First-principles data

According to r²SCAN, an O atom (bonded to 1 In, 1 Ga and 2 Zn; 3.68 Å from the defect) at interstitial H (charge +1; as a hydroxyl; nearest metals Zn at 2.5 Å, In at 2.6 Å, Ga at 2.9 Å, Zn at 2.9 Å and Zn at 3.1 Å) in amorphous InGaZnO4 (cooled at 3 K/ps) (remark: not checked against measurements; a learned potential made the glass; includes a lasting rearrangement of the glass; without the cell's charged background, about 0.2 eV higher per unit of positive charge; with the core hole its sign may differ) has an initial-state O 1s binding-energy shift (relative to its element's mean in the defect-free film) of 0.64 eV and an initial-state O 1s binding-energy shift (relative to the same atom without the defect) of 0.01 eV.